First-principles data

When a single Hf adatom on the Cu(110) surface is calculated with r²SCAN+rVV10 (remark: this method missed its lab check on metal adatoms; the adatom is metastable, as it's lower once it enters or rearranges the surface; the adatom is partly embedded, or the surface buckles under it), the adsorption energy from the free atom (negative if bound) is -5.485 eV.